1. Li8Cd4Sn3Pd (space group Pm-3m): MACE-MPA-0 (machine-learned potential) formation energy -0.34 eV/atom
2. Cu5Ag3 (space group I4/mmm): PBEsol formation energy 0.11 eV/atom
3. LiCaMg3B3N6 (space group R-3m): PET-OMat-S (machine-learned potential) formation energy -0.93 eV/atom
4. CsGeBr2Cl (space group Cm): PBE formation energy -1.29 eV/atom